Simulation summary

When PbS₅Sr₄(100) (I4/mmm, tetragonal) (film thickness 6.3 Å) is calculated with HISS, the ionisation energy is 4.23 eV.
When the (100) surface of Hg2Zn3Se5 (Imm2) (4.1 Å film) is calculated with DFT-r2SCAN, the electron affinity is 3.75 eV.
We ran r2SCAN+SOC on Ag₃Pt₂(101̄1) (R3̄m, rhombohedral) (film thickness 4.8 Å) and found that its E_vac − E_F is 4.91 eV.
We ran r2SCAN+rVV10 on Al₂CaPtZn(100) (I4mm, tetragonal) (film thickness 12.4 Å) and found that its N(E) within ~0.2 eV of E_F is 0.535 states/eV per atom.
When Ca5MgGa2 (Fmmm) is calculated with DFT-HSE06, the N(E) within ~0.4 eV of E_F is 0.676 states/eV per atom.
When Ir₂Mg (P6₃/mmc, hexagonal) is calculated with rev-vdW-DF2, the N(E) within ~0.4 eV of E_F is 0.739 states/eV per atom.
When Ca₄CoNiO₆ (C2/m, monoclinic) is calculated with CHGNet 0.3.0 (machine-learned potential), the mean atomic volume is 12.8 Å³/atom.
When Co₃FeHf₂Ni₃ (P1, triclinic) is calculated with DFT-PBEsol, the mean atomic volume is 12.3 Å³/atom.
We ran DFT-HSE06 on a Te-on-S substitution (Te_S) (next to 4 Bi) in Bi₂CsCuS₄ (P2₁/m, monoclinic) (1 of 16 replaced) (remark: doubtful: the cells may differ in a second way, such as a distortion that only some of them made, so their differences needn't come from the stated change) and found that its computed width of the largest electronic gap close to E_F is 1.205 eV and its computed energy separation between the highest filled and lowest empty states is 1.205 eV.
We ran DFT-r2SCAN on an O-on-C substitution (O_C) (site 2 of 2) in AlC₃Ta₄ MAX phase (doped with 4.17% oxygen) and found that its N(E) within ~0.4 eV of E_F is 0.319 states/eV per atom.
We ran DFT-HSE06 on Br₆GeTlY(112̄0) (P312, trigonal) (film thickness 3.6 Å) (remark: doubtful: the cell's symmetry or starting geometry may have kept it from a lower structure) and found that its surface energy per unit area is 0.14 J m⁻².
When a Cl-on-F substitution (Cl_F) in cubic perovskite potassium copper fluoride (doped with 8.33% chlorine) is calculated with DFT-HSE06 (remark: doubtful: the cells may differ in a second way, such as a distortion that only some of them made, so their differences needn't come from the stated change), the N(E) within ~0.4 eV of E_F is 0.171 states/eV per atom.